Calculated properties

At the PBE0-D3(BJ)/SMD//B3LYP-D4 level, the aqueous cleavage of the Si-Si bond of SiF-Si at a corner of a ten-atom cage cut from silicon and capped with H, as on a (111) face (a cluster model of silicon) by water (helped by NH3) (3 further explicit waters, etchant at 1 mol/L, associative path) (remark: this method missed its lab check; no saddle was found, so a constrained structure stands in for it) shows a Gibbs energy of the second transition state relative to the separated reactants (Si-Si breaks, 25 °C) of 46.8 kJ/mol.

According to LC-ωPBE-D3(BJ)/SMD//B3LYP-D4, the cleavage of the Zr–O bond by H3PO4 in water for the Zr(OH)3-OZr(OH)3 cluster model of ZrO2 (pathway with the entering group first bound to the metal, at 1 M etchant with 3 more explicit waters) (remark: this method missed its lab check; includes the metal's uptake of water; the metal may hold too few waters; forms with a further bridge, which can be much lower, were left out) has a Gibbs energy of the second transition state relative to the separated reactants (H transfer, 25 °C) of -112.2 kJ/mol and a Gibbs energy of the third transition state relative to the separated reactants (Zr-O breaks, 25 °C) of -84.6 kJ/mol.

At the ωB97M-V/SMD//B3LYP-D4 level, the reaction GeH2(GeH3)-GeH3 + H2O (Ge-Ge cleavage, aqueous, Ge cluster model) (model with 4 extra explicit waters, reacting directly in pure water without forming an adduct) (remark: this method missed its lab check; in ωB97M-V/SMD it lies below a neighboring minimum, so is no barrier from that side) shows a Gibbs energy of the second transition state relative to the separated reactants (H transfer, 25 °C) of 159.2 kJ/mol.

At the ωB97M-V/SMD//B3LYP-D4 level, the aqueous cleavage of the Si-B bond of SiH2(OH)-BH3⁻ (a cluster model of boron-doped silicon) by HF2⁻ with NH4⁺ (1 M pre-complexed etchant, +3 explicit H2O, direct reaction, no adduct formed) (remark: this method missed its lab check; no saddle was found, so a constrained structure stands in for it) shows a Gibbs energy of the second transition state relative to the separated reactants (Si-F forms and Si-B breaks, 25 °C) of 50.2 kJ/mol.

According to DLPNO-CCSD(T)/CBS//B3LYP-D4 plus ωB97M-V/SMD solvation, Si–N bond cleavage by aqueous HF2⁻ in the silicon nitride cluster model SiF3-NHSiH3 (2 additional explicit water molecules, 1 M etchant, associative mechanism) (remark: this method missed its lab check; in ωB97M-V/SMD it lies below a neighboring minimum, so is no barrier from that side) has a Gibbs energy of the second transition state relative to the separated reactants (H transfer, 25 °C) of -3.7 kJ/mol and a Gibbs energy of the third transition state relative to the separated reactants (Si-O forms and H transfer, 25 °C) of -1.3 kJ/mol.

According to ωB97M-V/SMD//B3LYP-D4, the aqueous cleavage of the Hf-O bond of Hf(OH)3-OHf(OH)3 (a cluster model of HfO2) by two HF (3 further explicit waters, etchant at 1 mol/L, its parts already together, a path on which the metal first binds the new group) (remark: this method missed its lab check; includes the metal's uptake of water; the metal may hold too few waters; forms with a further bridge, which can be much lower, were left out) has a Gibbs energy of the second transition state relative to the separated reactants (Hf-F forms, 25 °C) of -136.5 kJ/mol.

At the r²SCAN-D4/SMD//B3LYP-D4 level, the Si–O bond-breaking reaction between H2O and the organosilicate low-k model compound Si(CH3)2F-OSiH3 in the aqueous phase (in neat water with 3 additional explicit waters, associative route) (remark: this method missed its lab check; in ωB97M-V/SMD it lies below a neighboring minimum, so is no barrier from that side) shows a Gibbs energy of the second transition state relative to the separated reactants (H transfer, 25 °C) of 83.2 kJ/mol and a Gibbs energy of the third transition state relative to the separated reactants (Si-O breaks and H transfer, 25 °C) of 81.2 kJ/mol.

According to ωB97M-V/C-PCM//B3LYP-D4, the NH3-assisted Si(NH2)F2-N(SiH3)2 + H2O reaction (aqueous Si–N cleavage, silicon nitride cluster model) (3 additional explicit water molecules, 1 M etchant, associative mechanism) (remark: this method missed its lab check; in ωB97M-V/SMD it lies below a neighboring minimum, so is no barrier from that side) has a Gibbs energy of the second transition state relative to the separated reactants (2 H transfers, 25 °C) of 27.7 kJ/mol and a Gibbs energy of the fifth transition state relative to the separated reactants (H transfer, 25 °C) of -19.1 kJ/mol.

According to ωB97M-V/SMD//B3LYP-D4, Ge-Si bond oxidation by H2O2 + HCl in water (SiGe, cluster model GeH(OH)2-SiH3) (microsolvated by 3 additional waters, 1 M etchant with its components preassociated, oxidation via a stepwise route) (remark: this method missed its lab check; no saddle was found, so a constrained structure stands in for it) has a Gibbs energy of the second transition state relative to the separated reactants (Ge-Si breaks, 25 °C) of 51.1 kJ/mol.

According to LC-ωPBE-D3(BJ)/SMD//B3LYP-D4, the aqueous cleavage of the Si-N bond of SiF3-NHSiH3 (a cluster model of silicon nitride) by HF (no further explicit waters, etchant at 1 mol/L, associative path) (remark: this method missed its lab check; no saddle was found, so a constrained structure stands in for it) has a Gibbs energy of the second transition state relative to the separated reactants (Si-N breaks, 25 °C) of -8.2 kJ/mol.

At the r²SCAN-D4/SMD//B3LYP-D4 level, the oxidation of edge-site Si(OH)-H at its Si-H bond on a Si₁₀ cage cluster capped with H (a model of the silicon (100) surface) by H2O2 in the presence of HCl in water (microsolvated by 3 additional waters, 1 M etchant with its components preassociated, oxidation via a stepwise route) (remark: this method missed its lab check; in ωB97M-V/SMD it lies below a neighboring minimum, so is no barrier from that side) shows a Gibbs energy of the second transition state relative to the separated reactants (H transfer, 25 °C) of 44.5 kJ/mol.

According to ωB97M-V/SMD//B3LYP-D4, HF2⁻-induced splitting of Y(OH)F(H2O)-OY(OH)2(H2O) (Y2O3 model cluster) at its Y–O bond under aqueous conditions (pathway with the entering group first bound to the metal, at 1 M etchant with 3 more explicit waters) (remark: this method missed its lab check; includes the metal's uptake of water; the metal may hold too few waters; forms with a further bridge, which can be much lower, were left out) has a Gibbs energy of the second transition state relative to the separated reactants (Y-F forms, 25 °C) of -105.3 kJ/mol, a Gibbs energy of the second intermediate relative to the separated reactants (with the bond whole and a new group other than water on the metal, 25 °C) of -150.9 kJ/mol and a Gibbs energy of the third transition state relative to the separated reactants (Y-O forms and Y-O breaks, 25 °C) of -102.3 kJ/mol.

According to LC-ωPBE-D3(BJ)/SMD//B3LYP-D4, the SiH(GeH3)(OH)-GeH3 + OH⁻ + N(CH3)4⁺ reaction (aqueous, Si-Ge cleavage, SiGe cluster model) (associative route in 1 M pre-associated etchant with 3 extra explicit solvent waters) (remark: this method missed its lab check; in ωB97M-V/SMD it lies below a neighboring minimum, so is no barrier from that side) has a Gibbs energy of the second transition state relative to the separated reactants (Si-Ge breaks, 25 °C) of 15.0 kJ/mol.

According to LC-ωPBE-D3(BJ)/SMD//B3LYP-D4, the reaction of H3PO4 and H3O⁺ with Si(OH)2-O in the Si(OH)2O(SiH2O)3 ring (cluster model of SiO2) in aqueous solution, breaking the Si-O bond (associative route in 1 M pre-associated etchant with 3 extra explicit solvent waters) (remark: this method missed its lab check; in ωB97M-V/SMD it lies below a neighboring minimum, so is no barrier from that side) has a Gibbs energy of the second transition state relative to the separated reactants (H transfer, 25 °C) of 53.4 kJ/mol.

At the ωB97M-V/C-PCM//B3LYP-D4 level, the aqueous cleavage of the Si-N bond of Si(NHSiH3)F2-NHSiH3 (a cluster model of silicon nitride) by the HO2⁻ anion with its O-O bond intact (3 additional explicit water molecules, 1 M etchant, associative mechanism) (remark: this method missed its lab check; in ωB97M-V/SMD it lies below a neighboring minimum, so is no barrier from that side) shows a Gibbs energy of the second transition state relative to the separated reactants (H transfer, 25 °C) of 0.4 kJ/mol.

According to LC-ωPBE-D3(BJ)/SMD//B3LYP-D4, cleavage of Hf-O in Hf(OH)3-OY(OH)2(H2O) (cluster model for doped/mixed HfO2) by HCl, in water (1 M pre-complexed etchant, +3 explicit H2O, new metal-ligand bond forms first) (remark: this method missed its lab check; includes the metal's uptake of water; the metal may hold too few waters; forms with a further bridge, which can be much lower, were left out) has a Gibbs energy of the second transition state relative to the separated reactants (Hf-O breaks, 25 °C) of -97.5 kJ/mol and a Gibbs energy of the product complex relative to the separated reactants (25 °C) of -129.9 kJ/mol.

At the ωB97M-V/C-PCM//B3LYP-D4 level, the splitting of the silicon model compound Si(SiH3)(OH)2-SiH3 at the Si-Si bond by HF in water (6 additional explicit water molecules, 1 M etchant, associative mechanism) (remark: this method missed its lab check; no saddle was found, so a constrained structure stands in for it) shows a Gibbs energy of the second transition state relative to the separated reactants (Si-Si breaks, 25 °C) of 71.1 kJ/mol.

According to ωB97M-V/C-PCM//B3LYP-D4, the aqueous cleavage of the Al-As bond of AlCl2(H2O)-AsH2 (a cluster model of AlAs) by OH⁻ (3 further explicit waters, etchant at 1 mol/L, hydrolysis) (remark: this method missed its lab check; in ωB97M-V/SMD it lies below a neighboring minimum, so is no barrier from that side; includes the metal's uptake of water; the metal may hold too few waters) has a Gibbs energy of the second transition state relative to the separated reactants (H transfer, 25 °C) of -95.7 kJ/mol.

According to ωB97M-V/C-PCM//B3LYP-D4, cleavage of Hf-O in Hf(OH)3-OZr(OH)3 (cluster model for doped/mixed HfO2) by HCl, in water (1 M pre-complexed etchant, +3 explicit H2O, new metal-ligand bond forms first) (remark: this method missed its lab check; includes the metal's uptake of water; the metal may hold too few waters; forms with a further bridge, which can be much lower, were left out) has a Gibbs energy of the second transition state relative to the separated reactants (Hf-O breaks, 25 °C) of -125.5 kJ/mol.

At the ωB97M-V/SMD//B3LYP-D4 level, Sn-O scission by H3PO4(aq) in Sn(CH3)(OH)2-OSn(OH)2CH3 (Sn-oxo resist cluster model) (pathway with the entering group first bound to the metal, at 1 M etchant with 3 more explicit waters) (remark: this method missed its lab check; no saddle was found, so a constrained structure stands in for it; includes the metal's uptake of water; the metal may hold too few waters; forms with a further bridge, which can be much lower, were left out) shows a Gibbs energy of the second transition state relative to the separated reactants (Sn-O breaks, 25 °C) of -24.7 kJ/mol.

At the ωB97M-V/SMD//B3LYP-D4 level, the aqueous cleavage of the Si-N bond of Si(CH3)3-NHSiH3 (a cluster model of SiCN) by F⁻ with NH4⁺ (3 further explicit waters, etchant at 1 mol/L, its parts already together, associative path) (remark: this method missed its lab check; in ωB97M-V/SMD it lies below a neighboring minimum, so is no barrier from that side) shows a Gibbs energy of the second transition state relative to the separated reactants (Si-N breaks, 25 °C) of 28.9 kJ/mol.

According to ωB97M-V/SMD//B3LYP-D4, the Si(CH3)2(NH2)-NHSiH3 + HF2⁻ + NH4⁺ reaction (aqueous, Si-N cleavage, SiCN cluster model) (associative route in 1 M pre-associated etchant with 3 extra explicit solvent waters) (remark: this method missed its lab check; in ωB97M-V/SMD it lies below a neighboring minimum, so is no barrier from that side) has a Gibbs energy of the second transition state relative to the separated reactants (H transfer, 25 °C) of 7.0 kJ/mol.

At the ωB97M-V/SMD//B3LYP-D4 level, cleavage of Ge–O in Ge(GeH3)2(OH)–OGeH3 by HCl (aq.), native Ge oxide cluster model (associative route in 1 M pre-associated etchant with 3 extra explicit solvent waters) (remark: this method missed its lab check; in ωB97M-V/SMD it lies below a neighboring minimum, so is no barrier from that side) shows a Gibbs energy of the second transition state relative to the separated reactants (Ge-O breaks, 25 °C) of 1.5 kJ/mol.

According to ωB97M-V/C-PCM//B3LYP-D4, the cleavage of the In–P bond by HF in water for the InCl2(H2O)-PH2 cluster model of InP (pathway with the entering group first bound to the metal, at 1 M etchant with 3 more explicit waters) (remark: this method missed its lab check; no saddle was found, so a constrained structure stands in for it; includes the metal's uptake of water; the metal may hold too few waters) has a Gibbs energy of the second transition state relative to the separated reactants (In-F forms, 25 °C) of 50.9 kJ/mol.

At the DLPNO-CCSD(T)/CBS//B3LYP-D4 plus ωB97M-V/SMD solvation level, H3O⁺-mediated Si–N hydrolysis in the SiN_x cluster model Si(NHSiH3)2F-NHSiH3 in aqueous acid (3 additional explicit water molecules, 1 M etchant, associative mechanism) (remark: this method missed its lab check; in ωB97M-V/SMD it lies below a neighboring minimum, so is no barrier from that side) shows a Gibbs energy of the second transition state relative to the separated reactants (H transfer, 25 °C) of 36.2 kJ/mol and a Gibbs energy of the third transition state relative to the separated reactants (H transfer, 25 °C) of 33.3 kJ/mol.

According to LC-ωPBE-D3(BJ)/SMD//B3LYP-D4, the wet-chemical oxidation of the Ge-Si bond in SiGe (Ge(SiH3)2(OH)-SiH3 cluster) by F⁻-containing aqueous H2O2 (microsolvated by 3 additional waters, 1 M etchant with its components preassociated, oxidation via a stepwise route) (remark: this method missed its lab check; no saddle was found, so a constrained structure stands in for it) has a Gibbs energy of the second transition state relative to the separated reactants (Ge-Si breaks, 25 °C) of 62.7 kJ/mol and a Gibbs energy of the third transition state relative to the separated reactants (Si-O forms and H transfer, 25 °C) of 56.9 kJ/mol.

At the LC-ωPBE-D3(BJ)/SMD//B3LYP-D4 level, the aqueous cleavage of the Si-Ge bond of SiH-Ge at a corner of a ten-atom cage cut from silicon and capped with H, as on a (111) face, with Si elsewhere (a cluster model of SiGe) by water (3 further explicit waters, in pure water, associative path) (remark: this method missed its lab check; no saddle was found, so a constrained structure stands in for it) shows a Gibbs energy of the second transition state relative to the separated reactants (Si-Ge breaks, 25 °C) of 140.6 kJ/mol.

According to r²SCAN-D4/SMD//B3LYP-D4, the wet-etch reaction in which aqueous HF2⁻ breaks the Si-Si bond of silicon modeled as a SiH2(SiH3)-SiH3 cluster (2 additional explicit water molecules, 1 M etchant, associative mechanism) (remark: this method missed its lab check; in ωB97M-V/SMD it lies below a neighboring minimum, so is no barrier from that side) has a Gibbs energy of the second transition state relative to the separated reactants (Si-Si breaks, 25 °C) of 96.9 kJ/mol.

At the ωB97M-V/SMD//B3LYP-D4 level, H3O⁺-mediated Si–N hydrolysis in the SiN_x cluster model Si(NHSiH3)(OH)2-NHSiH3 in aqueous acid (3 additional explicit water molecules, 1 M etchant, associative mechanism) (remark: this method missed its lab check; in ωB97M-V/SMD it lies below a neighboring minimum, so is no barrier from that side) shows a Gibbs energy of the second transition state relative to the separated reactants (H transfer, 25 °C) of 31.4 kJ/mol.

According to LC-ωPBE-D3(BJ)/SMD//B3LYP-D4, the cleavage of the Ge–O bond by HF in water for the Ge(OH)3-OGe(OH)3 cluster model of GeO2 (1 further explicit water, etchant at 1 mol/L, associative path) (remark: this method missed its lab check; in ωB97M-V/SMD it lies below a neighboring minimum, so is no barrier from that side) has a Gibbs energy of the second transition state relative to the separated reactants (H transfer, 25 °C) of 19.8 kJ/mol.

According to ωB97M-V/SMD//B3LYP-D4, the aqueous cleavage of the Ge-Ge bond of Ge(SiH3)2(OH)-GeH3 (a cluster model of SiGe) by OH⁻ (3 further explicit waters, etchant at 1 mol/L, associative path) (remark: this method missed its lab check) has a Gibbs energy of the second transition state relative to the separated reactants (Ge-Ge breaks, 25 °C) of 64.1 kJ/mol.

According to ωB97M-V/SMD//B3LYP-D4, the cleavage of the Ta–O bond by HF in water for the TaO(OH)2-OTaO(OH)2 cluster model of Ta2O5 (pathway with the entering group first bound to the metal, at 1 M etchant with 2 more explicit waters) (remark: this method missed its lab check; the vibrations don't confirm a saddle; includes the metal's uptake of water; the metal may hold too few waters; forms with a further bridge, which can be much lower, were left out) has a Gibbs energy of the second transition state relative to the separated reactants (Ta-O breaks, 25 °C) of -32.1 kJ/mol.